Calculated properties

Sn2As2Se5 (space group P-3m1)
functional: r²SCAN+rVV10
effective mass of electrons: 0.27 m_0